Computed values

PBE0-D3(BJ) on r2SCAN+rVV10 geometries run on a-Y2Si2O7, one He atom, lowest-energy site in one cell, centered 2.57 Å from the nearest atom of the pristine glass, shortest contact He–O 2.60 Å (remark: not checked against measurements; a learned potential made the glass) finished: energy of solution from the gas phase (negative if energetically favourable) = 0.01 eV
DFT (r2SCAN) run on amorphous Ga-Zn oxide (Ga:Zn = 1:5), Zn atom (bonded to 4 O; 3.72 Å from the defect) at an O vacancy holding one H (charge +1; as H on metal; the missing O was bonded to 2 Ga and 1 Zn; nearest metals Ga at 1.7 Å, Zn at 2.0 Å, Ga at 2.9 Å, Zn at 3.1 Å and Ga at 3.4 Å) (remark: not checked against measurements; a learned potential made the glass; without the cell's charged background, about 0.2 eV higher per unit of positive charge; with the core hole its sign may differ) finished: Zn 1s binding energy shift in the initial-state approximation, relative to the Zn mean in the pristine film = 0.46 eV, initial-state Zn 1s core-level shift (CLS) from the same atom's binding energy in the pristine structure = 0.23 eV
HSE06-D3(BJ)//r2SCAN+rVV10 run on (100)-oriented LiF surface, ligand transfer F* + SiHCl(CH3)2 → Cl* + SiHF(CH3)2, which hands Cl to a top Li atom (originally bonded to 5 F), A = 1.18 nm² per surface cell (remark: r2SCAN+rVV10 missed its lab check on barriers; the product has a lower form; the saddle covers only part of the step) finished: Ea,overall (largest rise from any state to a later one, incl. desorption) = 2.05 eV
a mean-field microkinetic model on optB88-vdW//rev-vdW-DF2 (worse than guessing on published processes) run on thermal ALD of Rh on Rh(100) using sequential pulses of Rh(hfac)(CO)2, O2 and H2, doses: 10 Pa for 2 s then 100 Pa for 10 s then 100 Pa for 10 s, with 5 s purges, hfac: hexafluoroacetylacetonate (remark: this model missed its lab check; the model has no sink for the precursor's carbon, so any that stays limits growth; no sign that the precursor is stable; saturation is unsure, as dense layers rebuild the surface) finished: highest temperature of the ALD window, scanned from 50 to 400 °C = 400 °C
r2SCAN+rVV10 on rescaled r2SCAN geometries run on tetragonal niobium trialuminide (I4/mmm, tetragonal), P interstitial, lowest-energy site, P coordinated by 5 Al and 3 Nb, host Al atoms pushed off their lattice sites, referenced to P2 gas (remark: not checked against measurements) finished: solution energy without ZPE correction = 3.03 eV, solution energy including r2SCAN zero-point energy = 3.07 eV
HSE06 on r2SCAN+rVV10 geometries run on La-doped m-ZrO2 (P21/c), 6.25 cat% La, with 1.56% compensating O vacancies, -1% biaxial strain relative to the polar phase's (001) plane, lowest-energy orientation for this phase, one Zr30La2O63 SQS cell (remark: not checked against measurements) finished: highest occupied state relative to that of the polar Pca2_1 film (anion alignment) = -0.06 eV, conduction band minimum relative to that of the polar Pca21 film (aligned at the anions) = 0.04 eV
transition-state theory with Eckart tunneling on PBE0-D3(BJ)//ωB97X-D3(BJ) run on gas-phase oxidative addition of H2O to Co(CH2CHCH2)(CO)2 to form CoH(CH2CHCH2)(OH)(CO)2 (remark: the same calculation in ωB97M-V missed its lab check on rates; may be far slower at low pressure) finished: log₁₀ of the second-order rate constant (cm³ molecule⁻¹ s⁻¹) in the infinite-pressure limit at 100 °C = -35.5
HSE06-D3(BJ)//r2SCAN+rVV10 run on amorphous Si2N2O surface bearing 1.7 NH2 groups, 3.4 OH groups and 3.4 NH groups per square nanometer, etch step (*N)(*O)2Si(NH2) + HF(g) + H2O(g) → (*O)2SiF(NH2) + *NH + H2O(g) (HF breaking the Si-N back bond, with H2O as the proton's relay), Si site with initial bond lengths Si-O 1.63, 1.64 Å and Si-N 1.71, 1.72 Å, breaking the 1.72 Å bond, 1.18 nm² cell (remark: not checked against measurements; one patch of a glass that a learned potential made; one site of one small amorphous model; the surface is metastable, as it has a lower form) finished: co-adsorption energy of the two reactant molecules (negative if bound) = -1.58 eV
ωB97M-V/SMD//B3LYP-D4 with 12 explicit outer waters plus a DLPNO-CCSD(T) correction found without them run on solution-phase exchange [WO2(C2H4NO2)(OH)2]⁻ + C2H5NO2 ⇄ [WO3(C2H4NO2)(C2H5NO2)]⁻ + H2O (solvent: water), ligand, in any protonation state: glycinate (remark: not checked against measurements, and ωB97M-V/SMD's mean absolute error on binding constants is 2.5 log units) finished: logarithmic equilibrium constant log K at 25 °C = 0.9
PBEsol on r2SCAN geometries run on interstitially incorporated La in amorphous Cu50Zr50, optimized from starting points in the largest free-volume pockets, avg. over sites (remark: not checked against measurements; a learned potential made the glass) finished: insertion energy relative to bulk La = 1.21 eV, solution energy at the easiest hop's saddle against bulk La = 2.67 eV
DD-r2SCAN run on monoclinic zirconia, Sc at the Zr position, μ_tot(q = +1) = 2 μB, μ_tot(q = 0) = 1 μB, q = 0 in a metastable atomic configuration (remark: the same atoms are lower as another defect; such values missed their lab check) finished: vertical photoluminescence energy for electron capture at charge +1 = 3.90 eV
HSE06 on r2SCAN+rVV10 geometries run on wurtzite GaN with Sr on 4.17% of the cation sites and Hf on 4.17% of the cation sites, stress-free, one quasi-random Ga44Sr2Hf2N48 cell, lowest unconstrained path found for polarization reversal in 48 formula units (remark: not checked against measurements) finished: polarization reversal barrier = 95.0 meV per formula unit
rev-vdW-DF2 run on CH2CH(CH2)N on Al-terminated NiAl(100) finished: nearest surface Al distance from adsorbate C = 2.01 Å, nearest surface Al distance from adsorbate N = 1.86 Å, r_max(C–H), adsorbate-internal bonds = 1.11 Å, C-C bond length of the adsorbed species = 1.53 Å, adsorbate C–N bond length = 1.48 Å
DFT (r2SCAN) run on amorphous Ga-Zn mixed oxide with a molar Ga-to-Zn ratio of 1:2, O atom (neighbours Ga at 1.88 Å (which has 4 O), Zn at 1.90 Å (3 O), Zn at 1.94 Å (4 O), Zn at 2.31 Å (5 O); 2.48 Å from the defect) at an O vacancy holding one H (charge +1; as H on metal; the missing O was bonded to 1 Ga and 2 Zn; nearest metals Ga at 1.7 Å, Zn at 2.0 Å, Zn at 2.1 Å, Ga at 3.0 Å and Zn at 3.4 Å) (remark: such values missed their lab check; a learned potential made the glass) finished: C_Q(¹⁷O) = 3.22 MHz, EFG asymmetry parameter η = 0.35
rev-vdW-DF2 run on Zn_2 cluster supported on bare rutile TiO2(110), unreacted with the surface (remark: the same calculation in r2SCAN+rVV10 missed its lab check; depends on the slab's thickness) finished: flat-lying to heaped or upright conversion energy = 0.43 eV
RPBE on r2SCAN geometries run on orthorhombic titanium disilicide (Cmcm, orthorhombic), Ga at the Ti position (remark: not checked against measurements) finished: Ga impurity formation energy, referenced to bulk Ga and bulk Ti = 4.34 eV
r2SCAN with a full core hole run on amorphous In-Ga oxide (In:Ga = 1:1), O atom (neighbours Ga at 2.00 Å (which has 4 O), In at 2.15 Å (5 O), In at 2.24 Å (6 O), In at 2.39 Å (6 O); 2.19 Å from the defect) at an O vacancy (charge +2; the missing O was bonded to 1 In and 3 Ga; nearest metals Ga at 2.2 Å, Ga at 2.3 Å, Ga at 2.3 Å, In at 2.7 Å and Ga at 3.0 Å), 1 eV broadening, energy scale calibrated to ZnO's measured peak (remark: not checked against measurements; a learned potential made the glass) finished: peak absorption cross section at the oxygen K edge (1st peak out of 3) = 1.46 Mb, O K-edge XAS peak cross-section (peak 2 of 3) = 0.51 Mb, O K-edge XAS peak height (absolute cross section, 3rd of 3 peaks) = 0.77 Mb
r2SCAN+rVV10 run on pristine GaAs(110), etch step *GaCl2 + Cl2(g) → *GaCl2-Cl + Cl (on 1 As), where Cl is shared with Ga (Cl2 splitting its Cl-Cl bond; once the site has reacted with 2 Cl2), 1.35 nm² slab model (remark: its k-points omit Γ, so the gap may be too wide) finished: position of the slab's highest filled level prior to reaction, with the vacuum level set to zero = -6.20 eV, E_LUMO − E_vac of the slab before reaction = -4.49 eV
harmonic transition-state theory on optB88-vdW//rev-vdW-DF2 run on reaction Si2H6* → 2 SiH3* on Ni-terminated δ-Ni2Si(100) (axes b < a < c) precovered with 2.9 PF3 per nm², lateral cell area: 1.05 nm² (remark: the same calculation in rev-vdW-DF2 missed its lab check on clean surfaces' barriers; the layer rearranges into a higher form than its reference, and a lower one may exist; the barrier may be too high, as the path starts above the reactants' lowest state; the saddle has no imaginary mode on a rigid slab; the barrier may be too low, as DFT didn't follow the whole path; an earlier saddle may be higher) finished: log10 of the backward rate constant in site⁻¹ s⁻¹ at 300 °C and unit coverages = 1.6
hybrid DFT (HSE06) run on magnesium oxide, Zr at the Mg position, charge +1, spin 1/2, about D4h symmetry, nucleus: Zr with 6 O at 2.10 to 2.18 Å, part of the defect and with the most spin (remark: hardly checked against measurements for such a metal; the orbital term is left out, and may be large; the isotropic part lacks core polarization) finished: b(⁹¹Zr) (axial hf coupling, A∥ = a + 2b) = 25.2 MHz
hybrid DFT (HSE06) run on α-quartz silica, Al at the Si position next to Zr at the Si position, μ_tot(q = +1) = 2 μB, μ_tot(q = 0) = 1 μB, q = 0 in a metastable atomic configuration (remark: it has rearranged away from the named sites; the same atoms are lower as another defect) finished: trap level Et − Ev (0/+1) = 0.28 eV, trap depth Ec − Et (0/+1) = 7.54 eV
hybrid DFT (HSE06) run on bixbyite yttrium oxide, Cl at the O position, total magnetization (μB): 0 for q = +1, 1 for q = 0 (remark: the host also self-traps holes; such energies were too low in their lab check) finished: photon energy of vertical emission on hole capture at charge 0, if radiative = 3.58 eV
DFT (r2SCAN) run on cubic cobalt disilicide (Fm-3m, cubic), CaF2-type, under uniaxial tensile stress along [211] (remark: past the first instability in r2SCAN) finished: lowest normal-mode frequency of a small supercell at tensile strain ε = 10% (centre-of-mass translations omitted, negative for an unstable mode) = -2.02 THz, lowest normal-mode frequency of a small supercell at tensile strain ε = 11.2% (centre-of-mass translations omitted, negative for an unstable mode) = -2.55 THz, lowest normal-mode frequency of a small supercell at tensile strain ε = 13.8% (centre-of-mass translations omitted, negative for an unstable mode) = -2.91 THz, lowest normal-mode frequency of a small supercell at tensile strain ε = 22.5% (centre-of-mass translations omitted, negative for an unstable mode) = -4.14 THz
r2SCAN on HSE06 geometries run on germanium, Co interstitial, at the experimental lattice, charge +1, S = 1, approximate Td symmetry finished: total net spin on cobalt atoms = 1.79 electrons, total net spin on germanium atoms = 0.21 electrons
hybrid DFT (HSE06) run on 4H-silicon carbide, Al at the Si position next to Si on the C site, 4H polytype, charge 0, spin 1/2, on the quasi-cubic site of C and the quasi-cubic site of Si, about C3v symmetry, nucleus: C with 4 Si at 1.92 to 1.93 Å, 4.9 Å from the atom with the most spin finished: smallest-magnitude principal value of the ¹³C hyperfine tensor = 11.6 MHz, intermediate-magnitude principal value of the ¹³C hyperfine tensor = 11.6 MHz, largest-magnitude principal component of the carbon-13 HFC tensor = 12.2 MHz, core-polarization correction to the ¹³C Fermi-contact hyperfine coupling = 0.35 MHz
r2SCAN+rVV10 run on β-Si3N4(10-10) (NH2: 4.5 nm⁻², NH: 4.5 nm⁻²), band of the wag of NH2 bonded to Si (mixed with the motion of the slab's own bonds; 6 modes per cell), A_cell = 1.3 nm² (remark: such values missed their lab check in r2SCAN+rVV10; less sure, as it couples to atoms that were held) finished: intensity-weighted band centre (harmonic) = 704 cm⁻¹
RPBE + transition-state theory with a kT/h prefactor run on near-interface Si dangling bond backed by three C, SiO2 on the polar faces of 4H-SiC, model 3, 0.6 Å into the 4H-SiC from interface 1, the Si face, (0001), of 4H-SiC against SiO2, total charge 0, reaction: Si• + HCl → Si-Cl + H (remark: one path at one site in one model; the released atom ends up bonded, not free; not checked against measurements) finished: order of magnitude, log10(k/s⁻¹), of the forward rate with zero-point vibrational energy correction at 125 °C = 5.8, order of magnitude, log10(k/s⁻¹), of the forward rate with zero-point vibrational energy correction at 400 °C = 8.9, log10 kr (s⁻¹, ZPE-corrected, T = 125 °C) = -18.9, log10 kr (s⁻¹, ZPE-corrected, T = 400 °C) = -5.7
RPBE on r2SCAN geometries run on PtAl2 (Fm-3m), Os on Pt's site (remark: not checked against measurements) finished: Os impurity formation energy, referenced to bulk Os and bulk Pt = 2.08 eV
PBEsol ΔSCF on r2SCAN+rVV10 geometries run on uncovered (111) face of copper, Al atom (bonded to 3 H and N, and to 3 Cu of the surface) of intact adsorbed AlH3(NEtMe2), 1.14 nm⁻² coverage (remark: not checked against measurements; at best metastable, as a reacted form is lower) finished: core-level Al 2p3/2 binding-energy shift (relative to Al bonded to 3 H and N in gaseous AlH3(NEtMe2), after adding the adsorbate-free surface's work function) = -0.23 eV
HSE06 ΔSCF on r2SCAN geometries run on rhombohedral perovskite lanthanum aluminate, F at the O position next to a H interstitial, charge 0, atom: F with 1 Al at 1.85 Å, 1 O at 2.34 Å and 3 La at 2.35 to 3.13 Å, part of the defect (remark: such values missed their lab check, which had only other elements) finished: F 1s core-level shift with respect to F_O in the +1 charge state = -1.08 eV
LAK on r2SCAN geometries run on amorphous In-Ga mixed oxide with a molar In-to-Ga ratio of 3:1, O atom (bonded to 3 In; 2.84 Å from the defect) at an O vacancy holding one H (charge -1; as H on metal; the missing O was bonded to 3 In and 1 Ga; nearest metals In at 2.1 Å, In at 2.2 Å, Ga at 2.5 Å, In at 2.7 Å and In at 3.6 Å) (remark: such values missed their lab check; a learned potential made the glass; it may ionize in a larger cell; metals trap two of the electrons, and in HSE06 such forms are almost never as stable as charge +1) finished: C_Q(¹⁷O) = 4.72 MHz
rev-vdW-DF2 run on RhCl(CO)2 on Al/Rh-terminated RhAl(110) with 5.9 preadsorbed Cl atoms/nm², lateral cell area: 1.01 nm² (remark: this method missed its lab check on clean surfaces; an adsorbed state may be short-lived) finished: binding energy to the surface (negative if bound) = -2.11 eV